tetragonal SrTiO3 in I4/mcm, Co on Ti's site, charge 0, spin 1/2, about C1 symmetry, nucleus: Co with 6 O at 1.82 to 1.95 Å, part of the defect and with the most spin / DD-PBE0 on HSE06 geometries (remark: not checked against measurements; some of the distortion may be the host's own) / ⁵⁹Co nuclear quadrupole coupling constant -154 MHz